Computed values

| Crystal | System | Method | Remark | Result |
|---|---|---|---|---|
| silylation channel of the gas-phase SiHCl3 + SiH2Cl2 reaction leading to SiHCl2SiHCl2 + HCl | - | transition-state theory with Eckart tunneling on CCSD(T)//ωB97X-D3(BJ) | not checked against measurements | log10 of the rate constant in cm³ molecule⁻¹ s⁻¹ (100 °C, high-pressure limit) -52.5; log10 of the rate constant in cm³ molecule⁻¹ s⁻¹ (200 °C, high-pressure limit) -44.4; log10 of the rate constant in cm³ molecule⁻¹ s⁻¹ (300 °C, high-pressure limit) -39.2; log10 of the rate constant in cm³ molecule⁻¹ s⁻¹ (400 °C, high-pressure limit) -35.4 |
| gas-phase reaction Hf(CH3)2Cp2 + HOSiH2OSiH2OH → Hf(OSiH2OSiH2OH)(CH3)Cp2 + CH4 | path: proton relay through the neighboring OH; second reactant: a molecular model of a pair of neighbouring silanols; surface modeled: silica | transition-state theory with Eckart tunneling on PBE0-D3(BJ)//ωB97X-D3(BJ) | not checked against measurements; the direct proton transfer may be lower | log10 of the rate constant in cm³ molecule⁻¹ s⁻¹ (100 °C, high-pressure limit) -18.3; log10 of the rate constant in cm³ molecule⁻¹ s⁻¹ (200 °C, high-pressure limit) -18.2; log10 of the rate constant in cm³ molecule⁻¹ s⁻¹ (300 °C, high-pressure limit) -18.1; log10 of the rate constant in cm³ molecule⁻¹ s⁻¹ (400 °C, high-pressure limit) -18.0 |
| gas-phase reaction TiCl4 + cyclo[CH2SiH2CH2SiH2] → Ti(CH2SiH2CH2SiH2Cl)Cl3 | second reactant: a molecular model of a carbosilane ring of two Si; surface modeled: a low-k organosilicate | transition-state theory with Eckart tunneling on ωB97M-V//ωB97X-D3(BJ) | not checked against measurements; another of the model's groups binds in the highest saddle, which may lie too low | log10 of the rate constant in cm³ molecule⁻¹ s⁻¹ (100 °C, high-pressure limit) -32.6; log10 of the rate constant in cm³ molecule⁻¹ s⁻¹ (200 °C, high-pressure limit) -28.8; log10 of the rate constant in cm³ molecule⁻¹ s⁻¹ (300 °C, high-pressure limit) -26.3; log10 of the rate constant in cm³ molecule⁻¹ s⁻¹ (400 °C, high-pressure limit) -24.6 |
| the gas-phase protolysis SiCl(CH3)3 + CH3OH → Si(CH3)3(OCH3) + HCl | - | transition-state theory with Eckart tunneling on ωB97M-V//ωB97X-D3(BJ) | this method missed its lab check on rates | log10 of the rate constant in cm³ molecule⁻¹ s⁻¹ (100 °C, high-pressure limit) -27.7; log10 of the rate constant in cm³ molecule⁻¹ s⁻¹ (200 °C, high-pressure limit) -24.9; log10 of the rate constant in cm³ molecule⁻¹ s⁻¹ (300 °C, high-pressure limit) -23.1; log10 of the rate constant in cm³ molecule⁻¹ s⁻¹ (400 °C, high-pressure limit) -21.8 |
| gas-phase addition reaction of WO2Cl2 with HI giving WO(OH)Cl2I | - | transition-state theory with Eckart tunneling on PBE0-D3(BJ)//ωB97X-D3(BJ) | not checked against measurements; part of the path wasn't followed, so the barrier may be higher; may be far slower at low pressure | log10 of the rate constant in cm³ molecule⁻¹ s⁻¹ (100 °C, high-pressure limit) -18.1; log10 of the rate constant in cm³ molecule⁻¹ s⁻¹ (200 °C, high-pressure limit) -17.2; log10 of the rate constant in cm³ molecule⁻¹ s⁻¹ (300 °C, high-pressure limit) -16.5; log10 of the rate constant in cm³ molecule⁻¹ s⁻¹ (400 °C, high-pressure limit) -16.1 |
| gas-phase addition reaction of MoO2Br2 with NH3 giving MoO(NH2)(OH)Br2 | - | transition-state theory with Eckart tunneling on r2SCAN-D4//ωB97X-D3(BJ) | not checked against measurements; may be far slower at low pressure | log10 of the rate constant in cm³ molecule⁻¹ s⁻¹ (100 °C, high-pressure limit) -25.4; log10 of the rate constant in cm³ molecule⁻¹ s⁻¹ (200 °C, high-pressure limit) -22.9; log10 of the rate constant in cm³ molecule⁻¹ s⁻¹ (300 °C, high-pressure limit) -21.3; log10 of the rate constant in cm³ molecule⁻¹ s⁻¹ (400 °C, high-pressure limit) -20.1 |
| the gas-phase reaction Si(CH3)2(N(CH3)2)2 + HOSiH2OSiH2OH → Si(CH3)2(N(CH3)2)(OSiH2OSiH2OH) + HN(CH3)2 | path: proton relay through the neighboring OH; second reactant: a molecular model of a pair of neighbouring silanols; surface modeled: silica | transition-state theory with Eckart tunneling on ωB97M-V//ωB97X-D3(BJ) | not checked against measurements; the direct proton transfer may be lower; a far lower saddle may exist | log10 of the rate constant in cm³ molecule⁻¹ s⁻¹ (100 °C, high-pressure limit) -29.2; log10 of the rate constant in cm³ molecule⁻¹ s⁻¹ (200 °C, high-pressure limit) -27.1; log10 of the rate constant in cm³ molecule⁻¹ s⁻¹ (300 °C, high-pressure limit) -25.7; log10 of the rate constant in cm³ molecule⁻¹ s⁻¹ (400 °C, high-pressure limit) -24.7 |
| gas-phase reaction Al(CH3CH(CH3)O)(CH3)2 + Si(O)(OSiH3)3 → Al(CH3CH(CH2)O)(CH3)2 + Si(OH)(OSiH3)3 | second reactant: a molecular model of a non-bridging oxygen, which is an Si-O radical; surface modeled: silica | transition-state theory with Eckart tunneling on PBE0-D3(BJ)//ωB97X-D3(BJ) | not checked against measurements; in ωB97M-V at 300 °C it's limited by collisions, so only an upper bound; the pair has a much lower bound form, so the molecule may stay on the site instead; overstated, as the saddle lies below the reactants; the pair may be trapped as a complex | log10 of the rate constant in cm³ molecule⁻¹ s⁻¹ (100 °C, high-pressure limit) -9.6; log10 of the rate constant in cm³ molecule⁻¹ s⁻¹ (200 °C, high-pressure limit) -9.5; log10 of the rate constant in cm³ molecule⁻¹ s⁻¹ (300 °C, high-pressure limit) -9.5; log10 of the rate constant in cm³ molecule⁻¹ s⁻¹ (400 °C, high-pressure limit) -9.5 |
| the gas-phase abstraction Rh(acac)(cod) + H → Rh(cyclo[CH2CH2CHCHCH2CHCHCH])(acac) + H2 | acac: acetylacetonate, cod: 1,5-cyclooctadiene | transition-state theory with Eckart tunneling on PW6B95-D3(BJ)//ωB97X-D3(BJ) | not checked against measurements | log10 of the rate constant in cm³ molecule⁻¹ s⁻¹ (100 °C, high-pressure limit) -11.5; log10 of the rate constant in cm³ molecule⁻¹ s⁻¹ (200 °C, high-pressure limit) -11.3; log10 of the rate constant in cm³ molecule⁻¹ s⁻¹ (300 °C, high-pressure limit) -11.1; log10 of the rate constant in cm³ molecule⁻¹ s⁻¹ (400 °C, high-pressure limit) -11.0 |
| gas-phase abstraction reaction of NbF5 with SiCl3 to give NbF4 and SiCl3F | - | transition-state theory with Eckart tunneling on PW6B95-D3(BJ)//ωB97X-D3(BJ) | not checked against measurements | log10 of the rate constant in cm³ molecule⁻¹ s⁻¹ (100 °C, high-pressure limit) -15.5; log10 of the rate constant in cm³ molecule⁻¹ s⁻¹ (200 °C, high-pressure limit) -15.4; log10 of the rate constant in cm³ molecule⁻¹ s⁻¹ (300 °C, high-pressure limit) -15.4; log10 of the rate constant in cm³ molecule⁻¹ s⁻¹ (400 °C, high-pressure limit) -15.3 |
| gas-phase protolysis Ir(EtCp)(cod) + CH3OH → Ir(CH3O)(cod) + EtCpH | EtCpH: 1-ethylcyclopentadiene, cod: 1,5-cyclooctadiene | transition-state theory with Eckart tunneling on PW6B95-D3(BJ)//ωB97X-D3(BJ) | the same calculation in ωB97M-V missed its lab check on rates; in ωB97M-V at 300 °C it's limited by the products' separation, so only an upper bound; part of the path wasn't followed, so the barrier may be higher | log10 of the rate constant in cm³ molecule⁻¹ s⁻¹ (100 °C, high-pressure limit) -34.3; log10 of the rate constant in cm³ molecule⁻¹ s⁻¹ (200 °C, high-pressure limit) -28.6; log10 of the rate constant in cm³ molecule⁻¹ s⁻¹ (300 °C, high-pressure limit) -25.5; log10 of the rate constant in cm³ molecule⁻¹ s⁻¹ (400 °C, high-pressure limit) -23.8 |
| gas-phase conversion of NbBr5 to NbBr4I via protonolysis by HI with release of HBr | - | transition-state theory with Eckart tunneling on PW6B95-D3(BJ)//ωB97X-D3(BJ) | the same calculation in ωB97M-V missed its lab check on rates | log10 of the rate constant in cm³ molecule⁻¹ s⁻¹ (100 °C, high-pressure limit) -15.7; log10 of the rate constant in cm³ molecule⁻¹ s⁻¹ (200 °C, high-pressure limit) -15.2; log10 of the rate constant in cm³ molecule⁻¹ s⁻¹ (300 °C, high-pressure limit) -14.9; log10 of the rate constant in cm³ molecule⁻¹ s⁻¹ (400 °C, high-pressure limit) -14.6 |
| vapor-phase ligand metathesis of Si(OCH3)4 with BH3 giving SiH(OCH3)3 and BH2OCH3 | - | transition-state theory with Eckart tunneling on PW6B95-D3(BJ)//ωB97X-D3(BJ) | not checked against measurements; overstated, as the saddle lies below the reactants | log10 of the rate constant in cm³ molecule⁻¹ s⁻¹ (100 °C, high-pressure limit) -14.4; log10 of the rate constant in cm³ molecule⁻¹ s⁻¹ (200 °C, high-pressure limit) -14.3; log10 of the rate constant in cm³ molecule⁻¹ s⁻¹ (300 °C, high-pressure limit) -14.2; log10 of the rate constant in cm³ molecule⁻¹ s⁻¹ (400 °C, high-pressure limit) -14.0 |
| SiH3N(CH3)2 + Zn(C2H5)2 → SiH2(CH2CH3)(N(CH3)2) + ZnH(C2H5) (ligand exchange, gas phase) | - | transition-state theory with Eckart tunneling on PBE0-D3(BJ)//ωB97X-D3(BJ) | not checked against measurements | log10 of the rate constant in cm³ molecule⁻¹ s⁻¹ (100 °C, high-pressure limit) -27.6; log10 of the rate constant in cm³ molecule⁻¹ s⁻¹ (200 °C, high-pressure limit) -25.3; log10 of the rate constant in cm³ molecule⁻¹ s⁻¹ (300 °C, high-pressure limit) -23.7; log10 of the rate constant in cm³ molecule⁻¹ s⁻¹ (400 °C, high-pressure limit) -22.6 |
| the gas-phase ligand exchange WCl6 + Zn(C2H5)2 → W(C2H5)Cl5 + Zn(C2H5)Cl | - | transition-state theory with Eckart tunneling on PBE0-D3(BJ)//ωB97X-D3(BJ) (ωB97X-V for some structures) | not checked against measurements | log10 of the rate constant in cm³ molecule⁻¹ s⁻¹ (100 °C, high-pressure limit) -23.0; log10 of the rate constant in cm³ molecule⁻¹ s⁻¹ (200 °C, high-pressure limit) -21.3; log10 of the rate constant in cm³ molecule⁻¹ s⁻¹ (300 °C, high-pressure limit) -20.1; log10 of the rate constant in cm³ molecule⁻¹ s⁻¹ (400 °C, high-pressure limit) -19.3 |
| the gas-phase oxidative addition MoCp(CO)(NO) + CH4 → MoH(CH3)Cp(CO)(NO) | - | transition-state theory with Eckart tunneling on PBE0-D3(BJ)//ωB97X-D3(BJ) (ωB97X-V for some structures) | the same calculation in ωB97M-V missed its lab check on rates; may be far slower at low pressure | log10 of the rate constant in cm³ molecule⁻¹ s⁻¹ (100 °C, high-pressure limit) -12.2; log10 of the rate constant in cm³ molecule⁻¹ s⁻¹ (200 °C, high-pressure limit) -12.4; log10 of the rate constant in cm³ molecule⁻¹ s⁻¹ (300 °C, high-pressure limit) -12.5; log10 of the rate constant in cm³ molecule⁻¹ s⁻¹ (400 °C, high-pressure limit) -12.5 |
| the gas-phase abstraction SiBr4 + CH3 → SiBr3 + CH3Br | - | transition-state theory with Eckart tunneling on PW6B95-D3(BJ)//ωB97X-D3(BJ) | - | log10 of the rate constant in cm³ molecule⁻¹ s⁻¹ (100 °C, high-pressure limit) -22.3; log10 of the rate constant in cm³ molecule⁻¹ s⁻¹ (200 °C, high-pressure limit) -20.3; log10 of the rate constant in cm³ molecule⁻¹ s⁻¹ (300 °C, high-pressure limit) -19.0; log10 of the rate constant in cm³ molecule⁻¹ s⁻¹ (400 °C, high-pressure limit) -18.1 |
| the gas-phase protolysis TiF4 + HN(CH3)2 → Ti(N(CH3)2)F3 + HF | - | transition-state theory with Eckart tunneling on r2SCAN-D4//ωB97X-D3(BJ) | the same calculation in ωB97M-V missed its lab check on rates | log10 of the rate constant in cm³ molecule⁻¹ s⁻¹ (100 °C, high-pressure limit) -21.6; log10 of the rate constant in cm³ molecule⁻¹ s⁻¹ (200 °C, high-pressure limit) -19.9; log10 of the rate constant in cm³ molecule⁻¹ s⁻¹ (300 °C, high-pressure limit) -18.8; log10 of the rate constant in cm³ molecule⁻¹ s⁻¹ (400 °C, high-pressure limit) -18.0 |
| vapor-phase oxidative addition (OA) step RhCl(PF3)2 + CH3OH → RhH(CH3O)Cl(PF3)2 | - | transition-state theory with Eckart tunneling on ωB97M-V//ωB97X-D3(BJ) | this method missed its lab check on rates; may be far slower at low pressure | log10 of the rate constant in cm³ molecule⁻¹ s⁻¹ (100 °C, high-pressure limit) -25.2; log10 of the rate constant in cm³ molecule⁻¹ s⁻¹ (200 °C, high-pressure limit) -23.0; log10 of the rate constant in cm³ molecule⁻¹ s⁻¹ (300 °C, high-pressure limit) -21.5; log10 of the rate constant in cm³ molecule⁻¹ s⁻¹ (400 °C, high-pressure limit) -20.4 |
| gas-phase addition reaction of MoO2I2 with H2 giving Mo(OH)2I2 | - | transition-state theory with Eckart tunneling on PBE0-D3(BJ)//ωB97X-D3(BJ) | not checked against measurements; needs a change of spin, so may be far slower; may be far slower at low pressure; a path in another spin may be far faster | log10 of the rate constant in cm³ molecule⁻¹ s⁻¹ (100 °C, singlet path, high-pressure limit) -38.0; log10 of the rate constant in cm³ molecule⁻¹ s⁻¹ (200 °C, singlet path, high-pressure limit) -33.7; log10 of the rate constant in cm³ molecule⁻¹ s⁻¹ (300 °C, singlet path, high-pressure limit) -30.2; log10 of the rate constant in cm³ molecule⁻¹ s⁻¹ (400 °C, singlet path, high-pressure limit) -27.7 |
| the gas-phase ligand exchange BCl3 + Zn(C2H5)2 → BCl2CH2CH3 + Zn(C2H5)Cl | - | transition-state theory with Eckart tunneling on CCSD(T)//ωB97X-D3(BJ) | not checked against measurements; its basis overbinds saddles with such heavy atoms, so the barrier is probably too low | log10 of the rate constant in cm³ molecule⁻¹ s⁻¹ (100 °C, high-pressure limit) -17.3; log10 of the rate constant in cm³ molecule⁻¹ s⁻¹ (200 °C, high-pressure limit) -16.8; log10 of the rate constant in cm³ molecule⁻¹ s⁻¹ (300 °C, high-pressure limit) -16.5; log10 of the rate constant in cm³ molecule⁻¹ s⁻¹ (400 °C, high-pressure limit) -16.2 |
| vapor-phase ligand metathesis of SiHCl3 with SiH2I2 giving SiCl3I and SiH3I | - | transition-state theory with Eckart tunneling on CCSD(T)//ωB97X-D3(BJ) | not checked against measurements; its basis overbinds saddles with such heavy atoms, so the barrier is probably too low | log10 of the rate constant in cm³ molecule⁻¹ s⁻¹ (100 °C, high-pressure limit) -43.7; log10 of the rate constant in cm³ molecule⁻¹ s⁻¹ (200 °C, high-pressure limit) -37.6; log10 of the rate constant in cm³ molecule⁻¹ s⁻¹ (300 °C, high-pressure limit) -33.6; log10 of the rate constant in cm³ molecule⁻¹ s⁻¹ (400 °C, high-pressure limit) -30.8 |
| gas-phase ligand exchange Rh(acac)(cod) + Si2H6 → RhH(cod) + CH3C(O)CHC(CH3)OSiH2SiH3 | acac: acetylacetonate, cod: 1,5-cyclooctadiene | transition-state theory with Eckart tunneling on ωB97M-V//ωB97X-D3(BJ) | not checked against measurements | log10 of the rate constant in cm³ molecule⁻¹ s⁻¹ (100 °C, high-pressure limit) -27.6; log10 of the rate constant in cm³ molecule⁻¹ s⁻¹ (200 °C, high-pressure limit) -23.8; log10 of the rate constant in cm³ molecule⁻¹ s⁻¹ (300 °C, high-pressure limit) -22.2; log10 of the rate constant in cm³ molecule⁻¹ s⁻¹ (400 °C, high-pressure limit) -21.1 |
| gas-phase reaction Si(CH3)3(OCH3) + SiH3NHSiH3 → Si(CH3)3(N(SiH3)2) + CH3OH | second reactant: a molecular model of an imide bridge; surface modeled: silicon nitride | transition-state theory with Eckart tunneling on PBE0-D3(BJ)//ωB97X-D3(BJ) | not checked against measurements | log10 of the rate constant in cm³ molecule⁻¹ s⁻¹ (100 °C, high-pressure limit) -37.4; log10 of the rate constant in cm³ molecule⁻¹ s⁻¹ (200 °C, high-pressure limit) -33.0; log10 of the rate constant in cm³ molecule⁻¹ s⁻¹ (300 °C, high-pressure limit) -30.0; log10 of the rate constant in cm³ molecule⁻¹ s⁻¹ (400 °C, high-pressure limit) -27.9 |